DFT results

Y5Pt2Bi (space group Amm2, orthorhombic) was studied in r²SCAN (remark: the magnetic order is undecided), where its magnetic moment equals 0.04 μ_B/atom.
Within HSE, Sr2La4Al3Ti2WO18 (space group P-1) is found to have a calculated direct band gap of 1.28 eV, a theoretical density of 6.61 g/cm3 and an E_hull (compound itself excluded from the hull) of 64 meV atom⁻¹.
K2Fe3O4 (space group Ibam, orthorhombic) was studied in r²SCAN+U, where its volume per atom equals 14.8 Å³/atom.
Within r²SCAN+DMFT at 600 K with a fixed double counting, MgMnPd2 (space group Pmma, orthorhombic) (double counting: fixed, kelvin: 600) is found to have a minimum of the magnetic-ion character at the VBM and at the CBM (DMFT, 0 if gapless or if the gap is set by a wide band) of 0.00 %.
Fe3Ni4(001) surface (space group I4/mmm, tetragonal) was studied in r²SCAN, where its γ_surf equals 2.33 J/m2.
Ti2AuZnSb3 (space group P4/mbm, tetragonal) was studied in r²SCAN+rVV10, where its theoretical density equals 8.67 g/cm3, its E_hull (compound itself excluded from the hull) equals 136 meV atom⁻¹, its cohesive energy of the solid equals 3.68 eV/atom and its density of states at the Fermi level equals 0.32 per eV per atom.
W4Si3(310) surface (space group I-43d, cubic) was studied in r²SCAN, where its γ_surf equals 2.06 J/m2.
CsLiAu2 (space group I-42d, tetragonal) was studied in r²SCAN, where its formation energy from the elements equals -0.23 eV/atom.
Ba3InN3 (space group P4/nmm, tetragonal) was studied in r²SCAN, where its formation energy from the elements equals -0.57 eV/atom.
Within r²SCAN, SrCdPb (space group P63mc, hexagonal) is found to have a magnetic moment of 0.00 μ_B/atom.
Within HSEsol, Ba3MgMn6Cu2As6Te2 (space group Imm2, orthorhombic) is found to have a max. atomic moment of 4.18 Bohr magnetons and a saturation magnetisation μ_0M_s of 0.00 T.
Ni2ZrO4 (space group P1) was studied in r²SCAN+U, where its magnetic moment equals 0.05 μ_B/atom.